Computed values

With PBE+SOC, we obtain for tetragonal WSi2 (I4/mmm) (-1.6% biaxial strain in the (001) plane) a N(E) within ~0.2 eV of EF of 0.099 states/eV per atom.
Calculations on CuPt-ordered Ga2AsSb (R3m) (-0.5% uniaxial strain along [0001]) with DFT-PBE yield a N(E) within ~0.2 eV of EF of 0.028 states/eV per atom, an E_strain of 0.216 meV atom⁻¹ and a uniaxial stress (+ tensile, − compressive) of -0.500 GPa.
With DFT (r2SCAN), we obtain for TiZrHf3N5 (#44) (+0.75% isotropic strain within the (001) plane) a N(E) within ~0.2 eV of EF of 0.330 states/eV per atom, an E_strain of 2.067 meV atom⁻¹ and an average in-plane stress (σxx + σyy)/2 (tensile > 0) of 4.024 GPa.
Calculations on TiHf2N3 (#139) with RPBE yield a N(E) within ~0.2 eV of EF of 0.341 states/eV per atom.
Calculations on SnRuBa2O6 (#123) with DFT-PBE yield a N(E) within ~0.2 eV of EF of 0.327 states/eV per atom, a spin polarisation in the vicinity of the Fermi level of -21.01 % and a maximum site-projected spin moment of 1.031 μB.
Calculations on AsVSe4 (#187) (same cell size and shape as SbVSe4) with PBE+D3(BJ) yield a N(E) within ~0.2 eV of EF of 0.371 states/eV per atom, a spin polarisation in the vicinity of the Fermi level of -14.40 % and a maximum site-projected spin moment of 0.986 μB.
Calculations on LaPt5 (P6/mmm) (+1.6% uniaxial strain along [1-100]) with DFT (LDA) (remark: doubtful) yield a N(E) within ~0.2 eV of EF of 0.742 states/eV per atom.
With DFT-PBE, we obtain for Al2NiCo (#123) (at 4.5 gigapascals) a N(E) within ~0.2 eV of EF of 0.567 states/eV per atom and an average Fermi velocity of 3.722 10⁵ m/s.